PBEsol on HSE06 geometries predicts that a Zrᵢ center in diamond cubic Si (charge +2, spin 1, about C3v symmetry, nucleus: Si with 4 Si at 2.32 to 2.46 Å and 1 Zr at 2.57 Å, 2.57 Å from the atom with the most spin) has a N↑ − N↓ in the atom's Voronoi cell of 0.065 electrons.
PBEsol ΔSCF on r2SCAN+rVV10 geometries gives a Si atom (in a molecule with no bond to the surface; bonded to N and 3 C) of intact adsorbed SiMe3(NMe2) on amorphous SiO₂ surface at a coverage of 4.1 OH per nm² (adsorbed at an areal density of 0.69/nm²) (remark: its lab check passed, but had no case like this; one small patch, and a learned potential made the glass; the surface is metastable, as it has a lower form) a Si 2p3/2 binding energy (referenced to the vacuum level of the adsorbate-free surface, calibrated to one measured line) of 105.94 eV and a Si 2p3/2 binding energy shift relative to the substrate peak of -2.64 eV.
r2SCAN + T-matrix and Boltzmann transport gives a S_N center in BN in F-43m, no. 216 (charge +1, defect conc. 1E20 cm-3, w/o free-carrier scattering) (remark: this method missed its lab check on dopants that give free carriers; the defect's scattering is probably a little low) a phonon thermal conductivity at 300 K with mean free paths limited to 20 nm by boundary scattering of 58.3 W m-1 K-1, a phonon thermal conductivity at 300 K with mean free paths limited to 100 nm by boundary scattering of 153 W m-1 K-1 and a phonon thermal conductivity at 300 K with mean free paths limited to 1000 nm by boundary scattering of 318 W m-1 K-1.
r2SCAN predicts that Sn on Hf's site next to a vacancy of O in monoclinic HfO2 in P21/c (on the O site with 3 Hf neighbours at a mean 2.08 Å, net spin 1 μB at charge -1 and 0 μB at charge -2) (remark: such energies were too low in their lab check) has a vertical optical ionization energy, electron to the conduction band, initial charge state -2 of 0.95 eV.
HSE06 on r2SCAN+rVV10 geometries predicts that the polar Pca2₁ phase of ZrO₂ with 3.12 cat.% Ba and compensating vacancies on 1.56% of O sites (on a (111) polar-phase template at 0% epitaxial strain, in its own energetically favored orientation, one Zr₃₁BaO₆₃ quasirandom configuration) (remark: not checked against measurements) has a calculated bandgap energy (counting any defect levels) of 5.29 eV.
PBE0-D3(BJ)//ωB97X-D3(BJ) gives the gas-phase dissociative electron attachment e⁻ + GeMe3Br → GeMe3⁻ + Br (remark: not checked against measurements) a thermodynamic energy threshold E_thr at 0 K of 2.77 eV.
scalar-relativistic r2SCAN predicts that an isolated neutral Ni–Sn atom pair (lowest state found, V(r)/(Z_1Z_2e²/4πε_0r)) (remark: not checked against measurements) has a screening function at r = 1.3 Å of 0.00243, a screening function at r = 1.4 Å of 0.00161, a screening function at r = 1.5 Å of 0.00103, a screening function at r = 1.6 Å of 0.000598, a screening function at r = 1.8 Å of 8.49e-05 and a screening function at r = 2 Å of -0.000156.
RPBE//r2SCAN+rVV10 predicts that the etch reaction 1/2 In2O3(s) + 3 HCl(g) + 2 NH3(g) → InCl3(NH3)2(g) + 1.5 H2O(g) of In₂O₃(s) in Ia-3 (remark: only r2SCAN+rVV10 has a lab check's verdict) has an overall reaction energy per atom removed of -2.78 eV.